First-principles data

At the r2SCAN+rVV10 level, a Pca2_1 ZrO2 (110) slab in vacuum (8 cation layers) (polar c axis, 2 O replaced with F (2 F per O) on each face of a 37 Å² surface cell) (remark: not checked against measurements) shows a surface stress along the cell's 5.08 Å edge (positive if tensile) of -0.91 N/m, a surface stress perpendicular to the cell's 5.08 Å edge (positive if tensile) of -0.78 N/m and a magnitude of the shear surface stress along the cell's 5.08 Å edge of 0.00 N/m.

At the r2SCAN with semicore states level, a Ga atom (bonded to 4 O at 1.78 to 1.85 Å) in a-Ga-Zn-O (cation ratio Ga:Zn = 1:1) (quenched sample no. 1, free of defects) (remark: such values missed their lab check; a learned potential made the glass) shows a quadrupole coupling C_Q of ⁷¹Ga of -17.1 MHz.

According to optB88-vdW//rev-vdW-DF2, the reaction RuH(PF2)2(PF3)2* → RuH(PF2)(PF3)2* + PF2* on Ru(0001) (remark: the same calculation in rev-vdW-DF2 missed its lab check; a bond is so stretched that an adsorbate may be little more than its pieces; the saddle has no imaginary mode on a rigid slab; the path may not begin at the reactant's pose) has an activation barrier from the adsorbed reactant of 0.16 eV.

According to scalar-relativistic Hartree-Fock, an isolated pair of neutral Cr and Os atoms (lowest electronic state found, relative to the separate atoms) (remark: not checked against measurements) has an interaction energy (0.7 Å apart) of 693.0 eV, an interaction energy (0.8 Å apart) of 390.0 eV and an interaction energy (0.9 Å apart) of 226.6 eV.